{"compound": "Pb_Cu at the fcc Cu Σ9 (221)[1-10] symmetric tilt grain boundary", "system": "boundary decorated with one Pb atom per 0.39 nm², elongated along its normal at 0 K with the cross-section held fixed, bicrystal cell of 80 sites, smallest width 5.1 Å, interboundary distance 12 Å", "method": "r²SCAN", "remark": "not checked against measurements; a rearranged structure's, as it gave way in part first, so it may depend much on the loading steps; usually a few % past an instability", "ideal tensile strength (maximum normal stress) [GPa]": 11.6}